Computed values

1. Si-O bond breaking by H₃PO₄(aq) plus H₃O⁺(aq) in SiO₂ modeled as a Si(OSiH₃)₂F-OSiH₃ cluster, associative mechanism, 3 additional explicit waters, preformed etchant complex at 1 mol/L: ωB97M-V/SMD//B3LYP-D4 (remark: this method missed its lab check) ΔG(separated reactants → product complex) at 25 °C 44.0 kJ/mol
2. BAs (F-43m) with C on 1.56% of the As sites (5.7×10²⁰ cm⁻³), periodic array of neutral dopants, at the undoped r2SCAN lattice: r2SCAN meta-GGA (remark: the same calculation in HSE06 missed its lab check) spin-orbit-induced change in the Drude effective mass of the dopant-free host with the same number of holes in rigid bands 14 %
3. HfZrO4 in Pc, vacancy of O next to interstitial H, on the O site with 2 Hf + 1 Zr neighbours at a mean 2.11 Å, net spin 0 μB at charge +3 and 1 μB at charge +2: r2SCAN meta-GGA (remark: one charge is never the lowest (negative U); the pair isn't bound at some charges; this method missed its lab check) transition level ε(+3/+2) measured from the VBM 2.92 eV, transition level ε(+3/+2) measured down from the CBM 1.55 eV
4. cubic scandium oxide in Ia-3, cubic, missing scandium atom (V_Sc), Sc site, CN = 6 (O), d_avg = 2.12 Å, M = 1 μB (q = 0), 0 μB (q = -1): DD-r²SCAN (remark: one charge is never the lowest (negative U); such values missed their lab check) luminescence band width at 0 K for capture of an electron by the defect with charge 0 0.71 eV, PL FWHM (0 K, hole capture, initial charge -1) 0.64 eV
5. surface reaction Ir(CH₂CHCH₂)₃(ads) + O(ads) → Ir(CH₂CHCH₂)₂(CH₂CCH₂)(ads) + OH(ads) on Ir(111) bearing 7.4 preadsorbed O per nm², lateral cell area: 1.61 nm²: RPBE//rev-vdW-DF2 (remark: the barrier may be too low, as DFT didn't follow the whole path; it binds differently on the clean surface; the clean surface's cell may differ in width) E_TS(covered) − E_TS(clean), both relative to the gas phase 0.64 eV
6. CaMgSi₂O₆ glass, reaction Ca-O + H2 → Ca-H + H-O of one molecule with one Ca-O bond, bond length 2.33 Å (representative site), attacked Ca bonded to 8 O, leaving O bonded to 1 Si, 1 Mg and 2 Ca, angles to the bond 84°, 91° and 140°: rev-vdW-DF2 on r²SCAN+rVV10 geometries (remark: barely checked against measurements; a learned potential made the glass; other bonds change too; probably about 0.2 eV too low, to judge by coupled cluster on molecules; the search is unsure in glasses with a metal; includes the molecule's move from another atom, where it may react more easily) energy barrier relative to the most stable pre-reaction complex at the bond 1.44 eV
7. niobium in Im-3m, cubic, F atoms dispersed at random in the lattice interstices, concentration of 6.0 per 100 host sites: GGA-PBEsol ρ 8.49 g cm⁻³, (V − V_perfect)/V_perfect at equal number of lattice sites (uncertainty ≥ 0.5 pp) 3.7 %
8. amorphous InGaZnO4 (cooled at 270 K/ps), In atom (neighbours O at 2.06, 2.07, 2.15, 2.27 and 2.36 Å; nearest metal Zn at 3.05 Å; 5.45 Å from the defect) at an O vacancy holding one H (charge 0; as H on metal; the missing O was bonded to 2 In, 1 Ga and 1 Zn; nearest metals In at 2.1 Å, Zn at 2.2 Å, In at 2.3 Å, Ga at 3.2 Å and Ga at 3.4 Å): HSE06 on r²SCAN geometries (remark: not checked against measurements; a learned potential made the glass; it may ionize in a larger cell; this method's Ga and In couplings were 30 to 70% too small in two measured radicals; the isotropic part lacks core polarization; this form is never the stable one in HSE06) isotropic part of the ¹¹⁵In hyperfine tensor 79.0 MHz, ¹¹⁵In hyperfine interaction along the principal axis of weakest coupling 78.0 MHz, middle eigenvalue of the In-115 hyperfine matrix (ordered by magnitude) 78.0 MHz, largest-magnitude eigenvalue of the In-115 hyperfine matrix 81.0 MHz
9. amorphous indium gallium oxide with an atomic In:Ga ratio of 1:5, H atom (nearest O at 0.982 and 2.42 Å; its O has Ga at 1.92 Å (which has 3 O), In at 2.13 Å (6 O)) at an O vacancy with one H 3.1 Å away (charge 0; as a hydroxyl; the missing O was bonded to 1 In and 2 Ga; the metals nearest to the vacant site are Ga at 1.5 Å, Ga at 1.5 Å, Ga at 3.0 Å, In at 3.0 Å and In at 3.4 Å): LAK on r²SCAN geometries (remark: not checked against measurements; a learned potential made the glass; this form is never the stable one in HSE06) A_iso(¹H) -30.2 MHz, principal ¹H hyperfine coupling constant of least magnitude 16.6 MHz, middle eigenvalue of the ¹H hyperfine matrix (ordered by magnitude) -50.0 MHz, ¹H hyperfine interaction along the principal axis of strongest coupling -57.2 MHz
10. rutile tin dioxide, osmium on the tin site (Os_Sn), charge +3, spin 1/2, about D2h symmetry, nucleus: Sn with 6 O at 2.05 to 2.12 Å, 5.87 Å from the atom with the most spin, mean of 4 alike: HSE06 hybrid DFT (remark: the isotropic part lacks core polarization) Fermi contact term of the ¹¹⁹Sn hyperfine interaction -14.2 MHz, A_dip(¹¹⁹Sn) (A∥ = A_iso + 2A_dip) -1.13 MHz
11. PtSSe (Se-Pt-S from the top) on PtS₂ halfway between AbC AcB and AbC BaC stacking, bottom-up stacking notation, uppercase anions, strained into a commensurate 1×1 cell: optB86b-vdW (remark: not checked against measurements) electrostatic potential jump from the vacuum below to the vacuum above 694.9 mV
12. the reaction Ru(cymene)(chd)* → Ru(chd)* + cymene* on Ru(10-15) precovered with 5.9 O per nm², 1.69 nm² cell, chd: 1,3-cyclohexadiene, cymene: p-cymene: r²SCAN+rVV10//rev-vdW-DF2 (remark: the same calculation in rev-vdW-DF2 missed its lab check on clean surfaces' barriers; the barrier may be far too high, as the path may not begin at the reactant's lowest pose; the layer rearranges into a higher form than its reference, and a lower one may exist; the search may have missed a lower arrangement of the layer; the path may rise further; only an estimate, as no saddle converged) E_a,app (from the gas-phase reactant) -2.87 eV
13. zincblende gallium arsenide, silicon on the gallium site adjacent to sulfur on the arsenic site (Si_Ga–S_As), charge 0, atom: Ga with 1 S at 2.35 Å and 3 As at 2.43 to 2.45 Å, 2.3 Å from the defect: PBEsol ΔSCF on r²SCAN geometries (remark: such values missed their lab check, which had only other elements; one k-point can split like atoms by about 0.3 eV) Ga 2p core-level shift relative to the perfect crystal 0.20 eV
14. polar orthorhombic (Pca21) Hf₀.₅Zr₀.₅O₂ with Y on 12.5% of the cation sites and compensating vacancies on 3.12% of the O sites, film orientation (001), biaxial strain -2%, one Hf₁₄Zr₁₄Y₄O₆₂ SQS, switching path: uniform, via tetragonal: r²SCAN+rVV10 (remark: not checked against measurements; the reversed state isn't stable) barrier to reach the tetragonal phase 14.8 meV per formula unit
15. trisilylamine adsorbed on bare bixbyite In2O3(111), coverage 0.56 per nm², reacted: split into Si3NH7 (on In and O), H (on O) and H (on In), 2 Si-H bonds opened: r²SCAN+rVV10 (remark: not checked against measurements; electrons probably enter the slab's conduction band, so it's sensitive to the cell and method; other products may be lower) E_ads for reactive adsorption from the gas phase (negative if exothermic) -3.06 eV
16. ditantalum silicide in I4/mcm, tetragonal, free-standing (110) slab, 0.73 nm thick,, [001] transport at 300 K, 7 atomic layers, two Ta-terminated surfaces with an as-cut outer Ta–Si interlayer distance of 0.75 Å: RPBE on rescaled r²SCAN geometries (remark: not checked against measurements) width-normalized ballistic conductance at ΔE_F = -0.2 eV 5.12 G₀/nm, width-normalized ballistic conductance at ΔE_F = -0.1 eV 5.42 G₀/nm, width-normalized ballistic conductance at ΔE_F = +0.1 eV 6.44 G₀/nm, width-normalized ballistic conductance at ΔE_F = +0.2 eV 5.99 G₀/nm